Simulation summary

crystal; symmetry; theory; remark; energy of mixing from AgAlSe2 and AgGaSe2 in the Pna21 structure [meV/atom]
Ag4 Al3 Ga1 Se8; P1; LDA; doubtful: it includes the strain energy of another functional's geometry; 0.715
Ag2 Al1 Ga1 Se4; Pc; r2SCAN+SOC; doubtful: it includes the strain energy of another functional's geometry; 1.444